DFT results

Ge₅SSe₂Te₂ [R3m] | PET-OMAD-S (machine-learned potential) (remark: without LO-TO splitting) | highest Γ-point phonon frequency 230 cm^-1
Pt3Cd [P4/mmm] | LDA | softest optical mode frequency at q = 0 (negative if unstable) 72.69 cm^-1
MnAl [Pm3̄m], (111)-plane biaxial strain: -1% | SevenNet-l3i5 (machine-learned potential) (remark: without LO-TO splitting) | highest Γ-point phonon frequency 317 cm^-1
zircon (ZrSiO₄), (110)-plane biaxial strain: -1% | TPSSh | calculated minimum direct band gap 6.088 eV
SrInAgSe₃ [Cmcm] | HSE | volume 25.0 Å3/atom
RhSi₂ [Fm3̄m] | WC | D(E) averaged from about 0.2 eV below to about 0.2 eV above EF 0.321 states/eV per atom | average electron speed at the Fermi level 8.402 10⁵ m/s
YCu₄Ga [Cmmm] | LDA | volume 14.3 Å3/atom
NaCl-type GaN, -3% (111) biaxial strain, out-of-plane dimension fixed | LDA (remark: doubtful: the pseudopotential, basis or grid may have caused an error) | softest optical mode frequency at q = 0 (negative if unstable) 398.9 cm^-1